Computed values

Q: What does PBE+rVV10L give for Ag2 Cl6 Cu3 Na1 [P31m, trigonal] (remark: doubtful: it includes the strain energy of another functional's geometry)?
A: The energy of mixing from AgCuCl2 and NaCuCl2 in the P3m1 structure is -3.593 meV/atom.

Q: What does DFT (PBE) give for a neutral S vacancy (next to 5 Ga and 1 Sb) in Ga3SbS4 [I4/mmm] (32-atom cell, from the pure elements) (remark: doubtful)?
A: The formation energy is 0.3 eV.

Q: What does r2SCAN meta-GGA give for the point defect Vac<sub>Si</sub><sup>×</sup> (site 3 of 3) in Nb3 Si8 W1 [Immm, orthorhombic] (36 atoms/cell)?
A: The density of states within about 0.4 eV of the Fermi level is 0.340 states/eV per atom.

Experiment gives bulk RuTi (B2, Pm-3m) a band gap of 0 eV (a metal, no gap).
Task: estimate the r2SCAN meta-GGA result for B2 RuTi(110) surface (4.3 Å thick film).
Answer: calculated band gap 0.0 eV

Task: estimate the DFT (PBEsol) result for Hg3 Li8 Na4 Pb1 [Pm-3m, cubic].
Answer: density of states within about 0.4 eV of the Fermi level 0.465 states/eV per atom

Task: estimate the DFT (PBE) result for the (10-10) surface of Ta2NbN3 [P-62c] (9.1 Å film).
Answer: mean distance to the nearest neighbour 2.034 Å, distance between the film's outermost nuclei 8.119 Å and shortest distance between two atoms 1.956 Å

Q: What does MEAM (force field) give for Al6 Co2 Ni1 [P-31m, trigonal] (remark: doubtful: it relaxed to a cell whose proportions differ from the given one's by over 8%)?
A: The shear modulus (Hill average) is 39.20 GPa, the Young's modulus (Hill average) is 106.0 GPa, the highest zone-centre vibration of the computed cell is 406.0 cm⁻¹, the energy of mixing from Al2Ni and Al2Co in the P-3m1 structure is 21.43 meV/atom, the Poisson's ratio (Hill average) is 0.352 and the longitudinal speed of sound in a polycrystal is 6.239 km/s.

In experiments on InS (Pnnm), the band gap is 1.9 eV (orthorhombic).
Q: What does DFT (PBEsol) give for indium monosulfide [Pnnm, orthorhombic]?
A: The calculated widest gap near the Fermi level is 1.404 eV and the calculated gap between filled and empty levels is 1.404 eV.

Q: What does PET-OMat-S (machine-learned potential) give for Al2 Br8 In1 Tl1 [P-1, triclinic] (remark: doubtful: it includes the strain energy of another functional's geometry)?
A: The energy of mixing from TlAlBr4 and InAlBr4 in the C2/m structure is 0.227 meV/atom.

Task: estimate the PBE+D3(BJ) result for HfSn3S8 [P2/m].
Answer: lattice constant a 6.353 Å, lattice constant b 3.644 Å, lattice constant c 11.61 Å and β of the conventional cell 90.80 °

Q: What does DFT (PBEsol) give for the point defect Ti<sub>i</sub><sup>×</sup> in PZT 50/50 [Pm, monoclinic] (30-atom supercell, referenced to the pure elements)?
A: The formation energy is 1.6 eV.

Task: estimate the DFT-LDA result for the (11-20) surface of ZnSiN2 [R3m] (4.6 Å film).
Answer: calculated smallest direct gap 1.431 eV